bare TiN(100), reaction [C6H6N]* + Mo(C6H6)2 → [C6H6N]Mo(C6H6)* + C6H6 at a full inhibitor layer of aniline (bound by aniline → C6H6N* + ½ H2; 4.5 per nm²), less one molecule per cell,, 1.78 nm² cell, gas at 10 Pa | transition-state theory on rev-vdW-DF2//r2SCAN+rVV10 (remark: not checked against measurements; a structure isn't fully relaxed; an unconfirmed saddle; other bonds change too; with estimated vibrations) | log10 of the net rate per site in s⁻¹, ignoring competing reactions (150 °C) -15.8 | log10 of the net rate per site in s⁻¹, ignoring competing reactions (250 °C) -12.7 | log10 of the net rate per site in s⁻¹, ignoring competing reactions (350 °C) -10.6
slab of Si$_{0.5}$Ge$_{0.5}$(100)-(2×1) with one Cl at each end of every surface dimer, recoil ejection of GeCl from the surface, kick 25° from the outward normal at a random open azimuth to the group GeCl as a whole, which has 2 Ge-Ge and 1 Ge-Si bonds to the surface and whose Ge lies 2.05 Å below the highest atom, 1.22 nm² cell at 0 K, one trajectory after a recoil of 7.157 eV | r2SCAN molecular dynamics | force pulling the GeCl back (at 184.56 fs) 0.33 eV/Å | force pulling the GeCl back (at 228.28 fs) 0.23 eV/Å | force pulling the GeCl back (at 272 fs) 0.10 eV/Å | force pulling the GeCl back (at 315.72 fs) 0.10 eV/Å
the aqueous cleavage of the Si-O bond of Si(OH)-O at a corner of the prism Si6O9, on the edge between its two triangles, whose other corners bear H (a cluster model of SiO2) by HF, 3 further explicit waters, etchant at 1 mol/L, associative path | ωB97M-V/SMD//B3LYP-D4 (remark: this method missed its lab check) | gas-phase electronic part of the Gibbs energy barrier at 25 °C -8.1 kJ/mol | continuum solvation part of the Gibbs energy barrier at 25 °C 8.4 kJ/mol | zero-point part of the Gibbs energy barrier at 25 °C 5.0 kJ/mol | thermal enthalpy part of the Gibbs energy barrier at 25 °C -0.9 kJ/mol | entropic (-TΔS) part of the Gibbs energy barrier at 25 °C 55.8 kJ/mol
the reaction CHOH* → HCO* + H* on Si-terminated C54-TiSi2(111) | harmonic transition-state theory on r2SCAN+rVV10//rev-vdW-DF2 (remark: the same calculation in rev-vdW-DF2 missed its lab check on barriers) | log10 of the forward rate constant in s⁻¹ (200 °C) 8.3 | log10 of the forward rate constant in s⁻¹ (300 °C) 9.1 | log10 of the forward rate constant in s⁻¹ (400 °C) 9.7 | log10 of the backward rate constant in s⁻¹ (300 °C, per site at unit coverages) 1.5
cubic elemental silicon (space group Fd$\bar{3}$m), (111) cleavage with Li occupying interstitial sites on the fracture plane, Li areal density 1.95 nm⁻², i.e. 1 per 4 in-plane primitive cells, uncharged cell, interlayer spacing 2.36 Å at the cut | HSE06 on r2SCAN geometries (remark: not checked against measurements; may depend on the slab's thickness; less certain, as the guest may lift the face's reconstruction) | change in the relaxed work of separation per Li atom (its segregation energy from the crystal to the new surface, negative if it embrittles) -1.42 eV | relative change in the relaxed work of separation (from the pure crystal's) -14.5 % | relaxed work of separation (both faces together) 2.61 J/m²
cubic gallium(III) arsenide (space group F$\bar{4}$3m), Ti replacing Ga at the coherent twin interface with (111) twin plane, rotation-type twin, net charge +1, vs. the equivalent bulk site on whichever side of the polar fault is lower in energy | r2SCAN (VASP) (remark: not checked against measurements; uncertain by about 0.005 eV from the potential step across the fault) | site energy (1.2 Å from the fault's middle towards the anion face, in hexagonal stacking) -0.069 eV | site energy (2.0 Å from the fault's middle towards the cation face, in cubic stacking) -0.044 eV | site energy (4.5 Å from the fault's middle towards the anion face, in cubic stacking) -0.010 eV | site energy (5.3 Å from the fault's middle towards the cation face, in cubic stacking) 0.005 eV
SiGe (F-43m) with Al replacing 3.7% of the Si atoms (8.7×10²⁰ cm⁻³), ordered-alloy model without spin-orbit coupling, periodic arrangement of neutral dopant atoms, undoped bulk r2SCAN cell dimensions | TASK on r2SCAN geometries (remark: the same calculation in HSE06 missed its lab check) | calculated change in the band gap on doping (between the host-like band edges) -0.068 eV
aqueous-phase water attack that breaks the Si-N bond of the Si oxynitride model cluster Si(OSiH$_{3}$)$_{2}$(NH$_{2}$)-NHSiH$_{3}$, 3 additional explicit water molecules, pure water, associative mechanism | ωB97M-V/SMD//B3LYP-D4 (remark: this method missed its lab check) | electronic energy of the product complex relative to the separated reactants -100.1 kJ/mol
α-quartz silicon dioxide, pair made of a Ge atom occupying a Si lattice site and a H interstitial, charge 0, spin 1/2, about C1 symmetry, nucleus: O with 1 Si at 1.60 Å and 1 Ge at 1.74 Å, 1.74 Å from the atom with the most spin | r2SCAN on HSE06 geometries (remark: this charge is never the stable one) | quadrupole coupling eQVzz/h of ¹⁷O -6.31 MHz | net spin on the atom (in its Voronoi cell) 0.093 electrons
surface reaction CH$_{2}$CH(CH$_{2}$)O_ads → CH$_{2}$CHCH$_{2}$_ads + O_ads on single-crystal Rh(211) | r2SCAN+rVV10//rev-vdW-DF2 (remark: not checked against measurements; the slab's lower magnetic state isn't used) | reaction energy (each species adsorbed separately) -1.42 eV
gas-phase dissociation tmeda → CH2NMe2 + CH2NMe2, parent molecule: tetramethylethylenediamine | ωB97M-V//ωB97X-D3(BJ) (remark: not checked against measurements) | bond dissociation energy at 0 K 2.96 eV
Ir(111), with a quarter layer of O in fcc hollows (2×2), I atom (bonded to Si) of intact adsorbed SiH2I2, coverage 0.98 per nm² | r2SCAN on r2SCAN+rVV10 geometries (remark: at best metastable, as a reacted form is lower) | Bader charge of I (ground state) -0.49 e
Ce-doped monoclinic Hf$_{0.5}$Zr$_{0.5}$O$_{2}$ (P21/c) with 6.25% of cation sites substituted, in-plane lattice fixed to the polar phase's (001) plane at +1% biaxial strain, most stable orientation of this phase, one Hf$_{15}$Zr$_{15}$Ce$_{2}$O$_{64}$ special quasirandom structure | r2SCAN+rVV10 | effective coordination number of O 3.4 | mean bond length of O 2.150 Å
reaction Sc(acac)* → Sc(CH3C(O)CHC(CH2)O)* + H* on Al/Sc-terminated Al3Sc(111), acac: acetylacetonate | r2SCAN+rVV10//rev-vdW-DF2 (remark: this method puts whole depositions too far uphill) | reaction energy (each species adsorbed separately) -0.03 eV
(0001)-oriented β-Si$_{3}$N$_{4}$ covered by NH$_{2}$ and NH species at respective areal densities of 6.0 and 6.0 per nm², etch step (*N)2(*NH)TiF + H2O(g) → (*N)2TiF(OH)···*NH2 (H2O adding across the Ti-N back bond (to *NH); Ti in place of the reacting Si atom), periodic slab with a lateral area of 1.50 nm² | rev-vdW-DF2//r2SCAN+rVV10 (remark: not checked against measurements) | adsorption energy before reaction (negative if bound) -0.52 eV | reaction energy (from the separated reactants to the product) -0.36 eV
A15 PtMo$_{3}$, r2SCAN-optimized geometry | HSE06 + Boltzmann transport with a constant mean free path (remark: not checked against measurements; the lattice has imaginary phonons at 295 K in one or more functionals) | transverse orbital magnetoresistance Δρ/ρ (averaged over three axes, with field times mean free path at 100 T nm) 4.1 % | transverse orbital magnetoresistance Δρ/ρ (averaged over three axes, with field times mean free path at 1000 T nm) 68 % | longitudinal orbital magnetoresistance Δρ/ρ (averaged over three axes, with field times mean free path at 100 T nm) 1.4 % | longitudinal orbital magnetoresistance Δρ/ρ (averaged over three axes, with field times mean free path at 1000 T nm) 17 %